chlorine adatom on a free-standing MoSe2 monolayer, coverage of 0.66 nm⁻² by r2SCAN+rVV10 → shortest adsorbate–surface Cl–Se distance 2.53 Å